Simulation summary

hexagonal lanthanum sesquioxide, Al_{La}-Sr_{La}, charge 0, spin 1/2, about C1 symmetry, nucleus: La with 7 O at 2.36 to 2.78 Å, 2.71 Å from the atom with the most spin; r2SCAN on HSE06 geometries (remark: a lower, rearranged state exists; the isotropic part lacks core polarization); A_iso(¹³⁹La): -13.7 MHz; lanthanum-139 axial hyperfine parameter b (with A∥ = a + 2b): -1.52 MHz